Calculated properties

PET-OMat-S (machine-learned potential) predicts that indium replacing tin (site 2 of 2) in Sn2Hf3S5Se5 in P3m1 (1 in every 6 substituted) (remark: doubtful: it includes the strain energy of another functional's geometry) has an energy of substitution of 0.33 eV.

DFT (PBEsol) predicts that nickel replacing copper (6-fold site) in Cu4PtSr in P-6m2 (1 in every 24 substituted) has an energy of substitution of 0.23 eV.

r2SCAN+SOC predicts that tungsten replacing zirconium in Mo3Zr3N4 in R32 (1 in every 12 substituted) (remark: doubtful: it includes the strain energy of another functional's geometry) has an energy of substitution of 2.60 eV.

r2SCAN meta-GGA predicts that S substituting for P (site 4 of 4) in In3Al3P4As2 in P3m1 (1 in 12) has an energy of substitution of 0.40 eV.

DFT (PBEsol) gives bismuth replacing molybdenum in GaMo2C MAX phase (1 in every 16 substituted) an energy of substitution of 4.42 eV.

r2SCAN meta-GGA gives sodium replacing strontium in tetragonal MoCoSr2O6 (1 in every 6 substituted) (remark: not the ground state) an energy of substitution of 3.41 eV.

HSE06 hybrid DFT gives rhenium replacing molybdenum (6-fold site) in Mo3C2Si in P6_3/mmc (1 in every 24 substituted) an energy of substitution of 1.61 eV.

PET-OMat-S (machine-learned potential) gives cobalt replacing copper in Al6Cu in I4/mmm (1 in every 5 substituted) an energy of substitution of -0.67 eV.